| crystal | symmetry | functional | result |
|---|---|---|---|
| NbMnNi4 | C2/m, No. 12 | DFT (r2SCAN) | 4d-projected electron count per Nb site in the occupied bands 4.4; barycentre of the filled part of the Nb 4d band referenced to the Fermi energy -3.27 eV; 3d-projected electron count per Mn site in the occupied bands 5.6; barycentre of the filled part of the Mn 3d band referenced to the Fermi energy -3.04 eV; 3d-projected electron count per Ni site in the occupied bands 8.8; barycentre of the filled part of the Ni 3d band referenced to the Fermi energy -2.13 eV |
| Tl2Hg2PdBr8 | C2/m, No. 12 | r²SCAN+rVV10 | 6s-projected electron count per Tl site in the occupied bands 2.0; Tl 6s-band center vs. VBM (occupied states) -3.63 eV; 6p-projected electron count per Tl site in the occupied bands 0.8; 5d-projected electron count per Hg site in the occupied bands 9.9; Hg 5d-band center vs. VBM (occupied states) -6.38 eV; 4d-projected electron count per Pd site in the occupied bands 8.9 |
| AgMnVO4 | Pnma | r²SCAN+U | 2p-projected electron count per O site in the occupied bands 4.9; O 2p-band center vs. VBM (occupied states) -3.75 eV |
| Ba2SmReO6 | Fm-3m | DFT (r2SCAN) | 2p-projected electron count per O site in the occupied bands 5.0; barycentre of the filled part of the O 2p band referenced to the Fermi energy -4.43 eV |
| RbTl2Sn2I7 | Imm2, No. 44 | r²SCAN+rVV10 | 4p-projected electron count per Rb site in the occupied bands 6.0; Rb 4p-band center vs. VBM (occupied states) -11.22 eV; 6s-projected electron count per Tl site in the occupied bands 1.9; Tl 6s-band center vs. VBM (occupied states) -4.86 eV; 6p-projected electron count per Tl site in the occupied bands 1.0; 5s-projected electron count per Sn site in the occupied bands 1.9 |
| TlAlSiO4 | Pnma | DFT (r2SCAN) | 3p-projected electron count per Si site in the occupied bands 0.9; Si 3p-band center vs. VBM (occupied states) -4.04 eV; 2p-projected electron count per O site in the occupied bands 5.2; O 2p-band center vs. VBM (occupied states) -2.34 eV |
| C14H12N2O3 | Cc, No. 9 | r²SCAN+rVV10 | 2p-projected electron count per C site in the occupied bands 2.7; C 2p-band center vs. VBM (occupied states) -5.15 eV; 1s-projected electron count per H site in the occupied bands 0.7; H 1s-band center vs. VBM (occupied states) -5.91 eV; 2p-projected electron count per O site in the occupied bands 4.4; O 2p-band center vs. VBM (occupied states) -4.88 eV |
| LaInCl4 | Pnma, No. 62 | r²SCAN+rVV10 | 3p-projected electron count per Cl site in the occupied bands 5.4; Cl 3p-band center vs. VBM (occupied states) -3.27 eV |
| RaPb(SO4)2 | Pmc21, No. 26 | DFT (r2SCAN) | 2p-projected electron count per O site in the occupied bands 4.9; O 2p-band center vs. VBM (occupied states) -2.54 eV |
| ErAl | Pbcm, No. 57 | DFT (r2SCAN) | 5d-projected electron count per Er site in the occupied bands 2.1; barycentre of the filled part of the Er 5d band referenced to the Fermi energy -1.73 eV; 3p-projected electron count per Al site in the occupied bands 2.3; barycentre of the filled part of the Al 3p band referenced to the Fermi energy -2.43 eV |
| CsRb2UO4 | C2/m, No. 12 | r²SCAN+U | 5p-projected electron count per Cs site in the occupied bands 5.9; Cs 5p-band center vs. VBM (occupied states) -8.81 eV; 4p-projected electron count per Rb site in the occupied bands 5.9; Rb 4p-band center vs. VBM (occupied states) -11.59 eV; 6d-projected electron count per U site in the occupied bands 1.7; U 6d-band center vs. VBM (occupied states) -3.51 eV |
| Hf3GeO8 | P-43m, No. 215 | DFT (r2SCAN) | 5d-projected electron count per Hf site in the occupied bands 1.6; Hf 5d-band center vs. VBM (occupied states) -3.35 eV; 4s-projected electron count per Ge site in the occupied bands 0.6; Ge 4s-band center vs. VBM (occupied states) -7.21 eV; 4p-projected electron count per Ge site in the occupied bands 0.9; Ge 4p-band center vs. VBM (occupied states) -4.50 eV |